Computed values

MoP (molybdenum monophosphide) (space group No. 187), Ga substitutional on Mo (Ga(Mo))
functional: r2SCAN
remark: not checked against measurements
solution energy (against bulk Ga and bulk Mo): 3.60 eV

cobalt interstitial in amorphous MgAl2O4, charge 0, mean over cells' lowest sites
functional: DD-PBE0 on r2SCAN geometries
remark: not checked against measurements; a learned potential made the glass
solution energy (against a free Co atom): -0.30 eV

WN (tungsten mononitride) (space group No. 221), Sc in an interstitial position (Sc(i))
functional: r2SCAN
remark: not checked against measurements
solution energy (against bulk Sc): -2.51 eV

gallium interstitial in amorphous HfO2, charge 0, mean over cells' lowest sites
functional: PBEsol on r2SCAN geometries
remark: not checked against measurements; a learned potential made the glass; charge or spin leaves the guest in some cells; the glass settled further in some cells; this method may prefer other sites
solution energy (against bulk Ga): 1.94 eV
solution energy (against a free Ga atom): -1.13 eV

amorphous-phase Y2O3, one He atom, at one cell's lowest site, centred 1.78 Å from the nearest atom of the undisturbed glass, closest contact He to O 2.42 Å
functional: r2SCAN on r2SCAN+rVV10 geometries
remark: not checked against measurements; a learned potential made the glass; bonds of the glass change; counted from a lower form of the glass
solution energy (from the free gas, negative if bound): 0.30 eV

TiSi2 (titanium disilicide) (space group No. 63), Al in an interstitial position (Al(i))
functional: r2SCAN
remark: not checked against measurements; it pushes an atom of Si off its site
solution energy (against bulk Al): 4.23 eV

V2N (divanadium nitride) (space group No. 162), bound O–vacancy pair, with the vacancy on the V site,, O next to 5 V and 2 N, including the vacancy's formation, O taken from H2O with release of H2, removed V referred to the pure element
functional: r2SCAN+rVV10 on rescaled r2SCAN geometries
remark: not checked against measurements
solution energy (without zero-point energy): 1.78 eV
solution energy (with zero-point energy from r2SCAN): 1.57 eV

MoC (molybdenum monocarbide) (space group No. 187), Na substitutional on Mo (Na(Mo))
functional: optB86b-vdW on r2SCAN geometries
remark: not checked against measurements
solution energy (against bulk Na and bulk Mo): 5.81 eV